Simulation summary

Calculations on the gas-phase ion-pair formation e⁻ + YOF → YO⁺ + F⁻ + e⁻ with CCSD(T)//ωB97X-D3(BJ) (remark: not checked against measurements) yield a thermochemical reaction threshold ΔE(0 K) of 8.65 eV.
With PBE0-D3(BJ)//ωB97X-D3(BJ), we obtain for the gas-phase dissociative electron attachment e⁻ + TiCp(NMe2) → Ti(NMe2)⁻ + Cp (remark: not checked against measurements) a thermochemical reaction threshold ΔE(0 K) of 3.69 eV.
With ωB97M-V//ωB97X-D3(BJ), we obtain for the gas-phase ion-pair formation e⁻ + HfCl(OH)2 → HfCl(OH)⁺ + OH⁻ + e⁻ (remark: not checked against measurements) a thermochemical reaction threshold ΔE(0 K) of 10.91 eV.
Calculations on the gas-phase dissociative electron attachment e⁻ + MgH(NHMe) → Mg(NHMe) + H⁻ with r²SCAN-D4//ωB97X-D3(BJ) (remark: not checked against measurements) yield a thermochemical reaction threshold ΔE(0 K) of 2.15 eV.
Calculations on the gas-phase dissociative electron attachment e⁻ + NbI5 → NbI4⁻ + I with ωB97M-V//ωB97X-D3(BJ) (remark: not checked against measurements; far from the other functionals) yield a thermochemical reaction threshold ΔE(0 K) of -2.17 eV.
Calculations on the gas-phase dissociative ionization e⁻ + Mo(O)Et → MoEt⁺ (rearranged) + O + 2 e⁻ with CCSD(T)//ωB97X-D3(BJ) (remark: not checked against measurements; some of this molecule's thresholds have a large triples correction) yield a thermochemical reaction threshold ΔE(0 K) of 12.87 eV.
Calculations on the gas-phase dissociative ionization e⁻ + Mo(CO)4(SMe2) → Mo(CO)3(SMe2)⁺ + CO + 2 e⁻ with B2GP-PLYP-D3(BJ)//ωB97X-D3(BJ) (remark: not checked against measurements) yield a thermochemical reaction threshold ΔE(0 K) of 9.10 eV.
Calculations on the gas-phase dissociative electron attachment e⁻ + MeOCH2CH2OMe → CH3OCHCH2OCH3⁻ (as loosely held pieces) + H (parent molecule: 1,2-dimethoxyethane) with CCSD(T)//ωB97X-D3(BJ) (remark: not checked against measurements) yield a thermochemical reaction threshold ΔE(0 K) of 2.66 eV.
With r²SCAN-D4//ωB97X-D3(BJ), we obtain for the gas-phase ion-pair formation e⁻ + ZrF2(OH) → ZrF(OH)⁺ + F⁻ + e⁻ (remark: not checked against measurements) a thermochemical reaction threshold ΔE(0 K) of 10.28 eV.
With PBE0-D3(BJ)//ωB97X-D3(BJ), we obtain for the gas-phase dissociative ionization e⁻ + Ir(C5Me5)(cod) → Ir(cod) + C5Me5⁺ + 2 e⁻ (cod: 1,5-cyclooctadiene) (remark: not checked against measurements) a thermochemical reaction threshold ΔE(0 K) of 11.68 eV.
Calculations on the gas-phase ion-pair formation e⁻ + SbCl3(PH3) → SbCl2(PH3)⁺ + Cl⁻ + e⁻ with CCSD(T)//ωB97X-D3(BJ) (remark: not checked against measurements) yield a thermochemical reaction threshold ΔE(0 K) of 6.64 eV.
Calculations on the gas-phase dissociative ionization e⁻ + Sn(hmds) → Sn⁺ + hmds + 2 e⁻ (hmds: bis(trimethylsilyl)amido) with r²SCAN-D4//ωB97X-D3(BJ) (remark: not checked against measurements) yield a thermochemical reaction threshold ΔE(0 K) of 10.36 eV.